Simulation summary

| Formula | Symmetry | Theory | Remark | Result |
|---|---|---|---|---|
| AlGa₄In₂As₇ | R3m | PET-OMAD-S (machine-learned potential) | without LO-TO splitting | highest phonon wavenumber at q = 0 (without LO–TO splitting) 357 1/cm |
| IrNbCa₂O₆ | Fm3̄m | HSE06 | - | volume per atom 12 A^3/atom |